Calculated properties

| Compound | Space group | Case | measured | Theory | Remark | Work function φ [eV] |
|---|---|---|---|---|---|---|
| Nb2Ru (11-20) | P-3m1, #164 | 4.5 Å thick layer | - | MS-PBEl | - | 4.20 |
| Ti3Al (100) | Pmmn, #59 | 9.2 Å thick layer | - | r²SCAN | - | 4.45 |
| Hf2CuGe (100) | P2_1/m, #11 | 9.9 Å thick layer | - | HSEsol | - | 3.48 |
| YbVO4 | I41/amd | (100) surface, 7.0 Å film | - | DFT-LDA | doubtful | 7.36 |
| SrIr2Ge2 (100) | I4/mmm, #139 | 4.2 Å thick layer | - | r²SCAN | - | 4.16 |
| CrMnAl2 | P4mm | (110) surface, 4.1 Å film | - | GGA-PBEsol | doubtful | 4.58 |
| RuFeRhGa (110) | F-43m, #216 | 4.2 Å thick layer | - | GGA-PBEsol | - | 4.86 |
| Sc2PdAg (110) | P4/mmm, #123 | 14.1 Å thick layer | - | vdW-DF3-opt2 | - | 3.78 |
| CoPt | - | (10-10)-oriented slab, ~9 Å thick, outermost Pt replaced by Pd | - | r²SCAN | - | 5.04 |
| BaCuSn2 | Cmcm | (001) surface, 6.9 Å film | - | GGA-PBEsol | - | 3.77 |
| Ti2Ru3Ni2Al3 | C2/m | (110) surface, 8.0 Å film | - | r²SCAN | - | 4.46 |
| hcp Au (11-20) | P6_3/mmc, #194 | 8.6 Å thick layer | Au (Fm-3m): work function 5.1 eV (approximate) | DFT-LDA | doubtful: the k-mesh, or the interpolation on it, may be too coarse | 5.31 |